formula	space group	theory	colour CIELAB (L*)	colour CIELAB (a*)	colour CIELAB (b*)	colour CIELAB (C*)
CaSrSi4	I-4m2	r2SCAN meta-GGA	72	10	6	12
BiAu2Dy5	I4/mcm	r2SCAN meta-GGA	73	2	8	8
ScPt5Al2	I4/mmm	r2SCAN meta-GGA	78	-2	-4	4
CaMg4Ga2	P42/mnm	r2SCAN meta-GGA	86	-2	1	2
Th2ScNi2	P4/mbm	r2SCAN meta-GGA	81	1	4	4
Co3Al9Si	P63/mmc	r2SCAN meta-GGA	81	0.00	3	3
Sr2Ga7Sn	P-4m2	r2SCAN meta-GGA	81	2	-4	4
SnPt2Y2	Cmmm	r2SCAN meta-GGA	76	-3	3	5
In3Ir2Zr2Y	Amm2	r2SCAN meta-GGA	79	-1	3	3
GaTi4C3 MAX phase	-	r2SCAN meta-GGA	77	2	5	5
La4BBrCl4	C2/m	r2SCAN+rVV10	49	-3	4	5
Mn5TaTi4	P4/mmm	r2SCAN meta-GGA	76	0.00	-3	3
Ga3Np	Pm-3m	r2SCAN meta-GGA	85	-2	3	4
BiZn2Pd9	P4/mmm	r2SCAN meta-GGA	84	0.00	1	1
AlPd6W	P4/mmm	r2SCAN meta-GGA	85	-4	1	4
W2MoMnB4	Pmm2	r2SCAN meta-GGA	79	0.00	3	3